- ruthenium monophosphide (RuP) [Immm, no. 71]: PBEsol bulk elastic modulus 225 GPa